Calculated properties

v2-sregTM gives Cu3Sr2S4O (Imm2, orthorhombic) a computed band gap of 0.0 eV.

HSE06+D3 gives Zr3S5Te (P31m, trigonal) a lattice constant a of 6.428 Å, a lattice constant c of 6.328 Å, a density of 4.119 g/cm³, a mean distance to the nearest neighbour of 2.589 Å and a mean spacing of the layers of 6.328 Å.

DFT-LDA gives Hg3BeTe2S2 (Cmm2, orthorhombic) (remark: doubtful: it includes the strain energy of another functional's geometry) an energy of mixing from BeHg3Te4 and BeHg3S4 in the P-43m structure of 33.00 meV/atom.

HSE06 hybrid DFT gives the (110) surface of Y5Ru4Ni (P4/mmm) (9.5 Å film) a computed band gap of 0.0 eV.

r²SCAN+D3(BJ) predicts that a substitutional silicon impurity at the indium site (site 3 of 3) in GaIn3Se4 (P-1, triclinic) (1-in-12 replacement) has a computed widest gap near the Fermi level of 0.439 eV and a computed gap between filled and empty levels of 0.000 eV.

HSE06 hybrid DFT predicts that AlGa2N2As (Imm2, orthorhombic) (remark: doubtful: it includes the strain energy of another functional's geometry) has a formation energy of -0.4 eV/atom.

WC predicts that AlPtBa2 (R3m, rhombohedral) (remark: doubtful: it relaxed to a cell whose proportions differ from the given one's by over 8%) has a formation energy of -0.6 eV/atom.

BEEF-vdW gives a neutral Y vacancy (4-fold site) in Y4RuIr (C2/c) (24-atom cell) a density of states within about 0.4 eV of the Fermi level of 0.759 states/eV per atom.